Compound, Space group, System, Method, Result
Ti2Ir2Zn, P4/mbm, in the Hf2Ir2Zn lattice, DFT-r2SCAN, mean distance to the nearest neighbour 2.757 Å; mean distance from the Ti site to its 6 nearest neighbours 2.716 Å
C7H4Br2O, P2_1, in the C7H4Cl2O lattice, HSE06+D3, mean distance to the nearest neighbour 1.273 Å; mean distance from the Br site to its first shell of neighbours 1.874 Å
moissanite-6H (SiC), -, shear strain of +3.6% between the [11-20] and [1-100] directions, DFT-HSE06, mean distance to the nearest neighbour 1.869 Å; shortest distance from Si to its first shell of neighbours 1.868 Å; longest distance from Si to its first shell of neighbours 1.895 Å
CaScAgTe3, Cmcm, in the SrScAgTe3 lattice, DFT-PBEsol, mean distance to the nearest neighbour 2.865 Å; mean distance from the Ca site to its 10 nearest neighbours 3.458 Å
CsRb2Ag3As2, R-3m, "-4.5% biaxial strain in (0001), no Poisson relaxation", DFT-HSE06, mean distance to the nearest neighbour 2.929 Å; shortest distance from As to its first shell of neighbours 2.540 Å; longest distance from As to its first shell of neighbours 2.540 Å
Li2TiCl6, P-31m, in the Li2TiBr6 lattice, HSE06+D3, mean distance to the nearest neighbour 2.421 Å; mean distance from the Cl site to its 3 nearest neighbours 2.556 Å
Co6Li2CdSi3, Cmmm, in the Co6Zn2CdSi3 lattice, DFT-PBEsol, mean distance to the nearest neighbour 2.383 Å; mean distance from the Li site to its 12 nearest neighbours 2.645 Å
Tl3SbBr6, Fm-3m, in the Cs3SbBr6 lattice, DFT-r2SCAN, mean distance to the nearest neighbour 3.193 Å; mean distance from the Tl site to its first shell of neighbours 4.152 Å